{"compound": "(111)-oriented bixbyite Sc₂O₃ with a clean surface", "system": "top Sc atom (originally bonded to 5 O), 1.67 nm² slab cell", "method": "r²SCAN+rVV10", "Sc Bader charge [e]": 2.08, "shortest Sc–surface bond length [Å]": 2.03}
{"compound": "sixfold-coordinated site on ScF₃(100)", "system": "top Sc atom (originally bonded to 6 F), 1.62 nm² slab cell", "method": "r²SCAN+rVV10", "Sc Bader charge [e]": 2.25, "shortest Sc–surface bond length [Å]": 2.07}